{"compound": "extra Mn atom in fluorosilicate glass (SiOF) with 7% F", "system": "q = 0, average of the lowest-energy sites of the cells", "method": "r2SCAN meta-GGA", "remark": "this method missed its lab check; the glass is a bond-switching model", "d_NN of Mn [Å]": 1.84}
{"compound": "InP", "space_group": "F-43m", "system": "Mn on In's site at the In core of the Lomer edge dislocation, Burgers vector 1/2⟨110⟩, line along ⟨110⟩, glide plane (001), core structure: 5/7 ring, one defect per 16.7 Å of line", "method": "r2SCAN meta-GGA", "remark": "the crystal between the cell's cores is strongly sheared", "nearest-neighbour distance of Mn in the bulk, charge state -1 [Å]": 2.46, "Löwdin charge of Mn in the bulk, charge state -1 [e]": 1.09, "Hirshfeld magnetic moment of Mn in the bulk in charge state -1 [Bohr magnetons]": 4.35}